Computed values

- clean Ru(0001) surface, reaction Si(nBu)(OH)3 → C4H11O3Si* + H* (by C-H scission; Si(nBu)(OH)3 = butyltrihydroxysilane), in-plane cell area 1.01 nm²: r2SCAN+rVV10 (remark: crowded by its periodic images) Bader partial charge on the reacting Ru atom in the transition-state structure 0.03 e, Bader partial charge on the reacting C atom in the transition-state structure -0.97 e, Bader partial charge on the reacting H atom in the transition-state structure -0.03 e